DFT results

crystal & space group & system & functional & remark & result \\
\hline
Ti2HfCN2 (010) & Imm2 & 4.3 Å slab & DFT (PBEsol) & - & average DOS within approximately ±0.2 eV of the Fermi level 0.447 states/eV per atom \\
gold thallium selenide AuTlSe2 & I-4m2 & (100) surface plane, 9.1 Å slab & DFT (PBEsol) & doubtful: the cells may differ in a second way, such as a distortion that only some of them made, so their differences needn't come from the stated change & average DOS within approximately ±0.2 eV of the Fermi level 0.347 states/eV per atom \\
TiGeSi & - & (010)-oriented slab, ≈8-Å-thick layer with the outermost Ge substituted by Sn, indices in the ordered crystal's lattice basis & PW91 & - & average DOS within approximately ±0.2 eV of the Fermi level 0.645 states/eV per atom \\
MgSiTe3 & R3m & nanosheet, number of layers: 1 & rev-vdW-DF2 & - & average DOS within approximately ±0.2 eV of the Fermi level 0.440 states/eV per atom \\
lithium molybdenum aluminum oxide Li3Mo2AlO6 & C2/m & (100) surface plane, 9.0 Å slab & DFT (LDA) & - & average DOS within approximately ±0.2 eV of the Fermi level 0.340 states/eV per atom \\
CoNiGeSi & Pmn21 & - & DFT (PBEsol) & - & average DOS within approximately ±0.2 eV of the Fermi level 0.337 states/eV per atom \\
B20 manganese silicide (001) & - & 9.1 Å slab & DFT (PBE) & - & average DOS within approximately ±0.2 eV of the Fermi level 0.553 states/eV per atom; spin polarisation near the Fermi level -35.19 %; maximum spin magnetic moment on a single atom 2.668 μB \\
nickel disilicide (110) & Fm-3m & 5.8 Å slab & DFT (PBE) & - & average DOS within approximately ±0.2 eV of the Fermi level 0.515 states/eV per atom \\